Computed values

r2SCAN with half a core hole gives an O atom (neighbours In at 2.05 Å (which has 6 O), In at 2.07 Å (5 O), In at 2.11 Å (6 O)) in glassy In2O3 (quenched structure 1, no defects, broadening of 1 eV, energy axis shifted so the ZnO peak matches experiment) (remark: such values missed their lab check; a learned potential made the glass) an oxygen K-edge photoabsorption onset (defined by σ reaching 0.25 Mb) of 531.47 eV, a spectral centroid Ec of the oxygen K-edge absorption in the range 528 to 548 eV of 538.36 eV, an O K-edge XAS peak position (1st of 3 peaks) of 533.4 eV, an O K-edge XAS peak position (peak 2 of 3) of 538.2 eV and an energy position of peak 3 of 3 in the O K-edge absorption spectrum of 545.8 eV.
LAK with a full core hole on r2SCAN geometries predicts that an O atom (neighbours Ga at 1.77 Å (which has 4 O), Ga at 1.80 Å (5 O)) in glassy Ga2O3 (quenched structure 4, no defects, broadening of 1 eV, energy axis shifted so the ZnO peak matches experiment) (remark: such values missed their lab check; a learned potential made the glass) has an oxygen K-edge photoabsorption onset (defined by σ reaching 0.25 Mb) of 531.91 eV, a spectral centroid Ec of the oxygen K-edge absorption in the range 528 to 548 eV of 538.75 eV, an O K-edge XAS peak position (1st of 3 peaks) of 533.6 eV, an O K-edge XAS peak position (peak 2 of 3) of 539.5 eV and an energy position of peak 3 of 3 in the O K-edge absorption spectrum of 544.2 eV.